DFT results

With PBEsol, we obtain for YFeS3 [Pm-3m] a formation energy of -0.85 eV per atom.

Calculations on ScCr2Si3 [I4/mmm] with PBE yield a formation energy of -0.20 eV per atom.

With WC, we obtain for LiCaSn [P-6m2] a formation energy of -0.64 eV per atom.

With PBEsol, we obtain for MnCoPtNi [Pmmm] a formation energy of -0.13 eV per atom.

Calculations on ordered NaGaSe1.5Te0.5 [P3m1] with r2SCAN+D3(BJ) yield a formation energy of -0.25 eV per atom.

Calculations on AuInO2 [P4/mmm] with r2SCAN+D3(BJ) yield a formation energy of -0.35 eV per atom.

Calculations on C40 VSi2 [P6422] with vdW-DF-cx yield a formation energy of -0.53 eV per atom. In the lab, it shows a formation enthalpy of -30 kcal/mol (298 K).

Calculations on ordered In0.5Ga0.25Al0.25P [Cm] with PET-OMat-S (machine-learned potential) yield a formation energy of -0.36 eV per atom.

Calculations on GeZr2O6 [C222] with PBE yield a formation energy of -2.67 eV per atom.

With LAK, we obtain for TiW3CN3 [P3m1] (remark: doubtful: it includes the strain energy of another functional's geometry) a formation energy of -0.37 eV per atom.

Calculations on WPBr [P-6m2] with LDA yield a formation energy of -0.05 eV per atom.

Calculations on Ba2BiVO6 [Pm] with PBEsol yield a formation energy of -2.20 eV per atom.

Calculations on Mn6IrNiN2 [P4/mmm] with PET-OMat-S (machine-learned potential) yield a formation energy of -0.25 eV per atom.

With r2SCAN, we obtain for Ba3HfTi2O9 [P4/mmm] a formation energy of -3.54 eV per atom.

With WC, we obtain for ordered Hf0.5Ti2.5CN [C2] (remark: doubtful: it includes the strain energy of another functional's geometry) a formation energy of -1.14 eV per atom.

Calculations on ordered MgS0.2Te0.8 [I4/mmm] with vdW-DF-C09 yield a formation energy of -1.01 eV per atom.